Computed values

Task: estimate the optB88-vdW//rev-vdW-DF2 result for CH₂C(CH₂)CH₂O on Ru(10-15) (remark: the same calculation in rev-vdW-DF2 missed its lab check).
Answer: E_form (ref. CH₄(g), H₂O(g), H₂(g)) 2.30 eV